Crystal & Space group & Case & Theory & Lattice thermal conductivity along c at 300 K by the Boltzmann equation in r2SCAN [W/(m K)] \\
\hline
CsTh$_{2}$As$_{2}$P & P$\bar{3}$m1 & temperature: 300 & r²SCAN+rVV10 & 1.77 \\
KHf$_{2}$N$_{3}$ & I4/mmm & temperature: 300 & r2SCAN & 29.86 \\